Computed values

compound  symmetry  theory  shear modulus (VRH average) [GPa]  Young's modulus (Voigt–Reuss–Hill average) [GPa]  single-crystal elastic constant C11 [GPa]  single-crystal elastic constant C12 [GPa]  single-crystal elastic constant C13 [GPa]
wurtzite SiGe  P63mc  DFT (PBE)  54.34  131.2  155.5  40.72  25.75